Formula, Symmetry, System, Method, Remark, Surface energy [J m-2], measured
Ga3NAs2, Imm2, "(100) surface, 5.6 Å film", PBEsol, -, 0.74, -
ZrTi2N3, I4/mmm, "(110) surface, 8.8 Å film", PBE, -, 1.22, -
HfZr2CN2, P-3m1, "(10-10) surface plane, 8.4 Å thin film", PBE, doubtful: it includes the strain energy of another functional's geometry, 2.71, -
indium(III) phosphide, -, "(110) surface plane, 22.9 Å thin film", Vashishta (force field), -, 0.60, "surface energy = 0.86 J/m² (single crystal, (110) face, indentation bend fracture)"
stannite copper cadmium germanium selenide, I-42m, "(100) surface plane, 8.6 Å thin film", PET-MAD-S 1.6 (machine-learned potential), -, 0.75, -
ferruccite (NaBF4), Cmcm, "(001) surface, 10.4 Å film", SevenNet-l3i5 (machine-learned potential), -, 0.16, -
Ni2InSb, Pmn21, "(100) surface plane, 5.8 Å thin film", PBEsol, -, 1.29, -
InGa2N3, Cmc21, "(100) surface plane, 14.9 Å thin film", PET-OMAD-S+D3(BJ) (machine-learned potential), -, 2.14, -
wurtzite aluminum antimonide, -, "(11-20) surface plane, 8.7 Å thin film", PBEsol, -, 0.57, -
Zn4S2SeTe, Cm, "(010) surface plane, 10.1 Å thin film", PBE, -, 0.28, -
PdNiSi2, Pmc21, "(010) surface, 5.8 Å film", PBE, doubtful: it includes the strain energy of another functional's geometry, 1.67, -
wurtzite AlN, P63mc, "(10-10) surface, 8.1 Å film", SCAN, doubtful: it includes the strain energy of another functional's geometry, 2.41, -
orthorhombic BaBr2, Pnma, "(001) surface, 19.7 Å film", PET-OMat-S (machine-learned potential), -, 0.16, -
cobalt monoboride, Pnma, "(100) surface plane, 10.2 Å thin film", PBE, doubtful: it includes the strain energy of another functional's geometry, 3.04, -
Co2Pd, P-3m1, "(11-20) surface plane, 3.9 Å thin film", MACE-MPA-0 (machine-learned potential), -, 1.92, -
ScNbC2, R-3m, "(10-10) surface plane, 3.7 Å thin film", PBE, doubtful: it includes the strain energy of another functional's geometry, 2.59, -
GeNiSi, F-43m, "(110) surface plane, 7.8 Å thin film", LDA, doubtful: it includes the strain energy of another functional's geometry, 1.23, -
PtCu3, C2/m, "(010) surface plane, 8.1 Å thin film", r2SCAN+rVV10, doubtful: it includes the strain energy of another functional's geometry, 2.17, -
Si3C, Imm2, "(110) surface plane, 6.5 Å thin film", LDA, doubtful: it includes the strain energy of another functional's geometry, 1.79, -
L21 Co2CrSi, -, "(110) surface plane, 4.0 Å thin film", BLYP, doubtful: it includes the strain energy of another functional's geometry, 1.61, -
tetragonal STO, I4/mcm, "(100) surface plane, 8.3 Å thin film", MACE-MPA-0+D3(BJ) (machine-learned potential), -, 1.37, -
Cd2SSe, P3m1, "(11-20) surface plane, 4.2 Å thin film", PET-MAD-S 1.6 (machine-learned potential), -, 0.32, -
In2PSb, P3m1, "(11-20) surface plane, 4.4 Å thin film", r2SCAN, -, 0.37, -
CaAgCoAs2, I-4m2, "(100) surface plane, 6.2 Å thin film", SevenNet-l3i5 (machine-learned potential), -, 0.52, -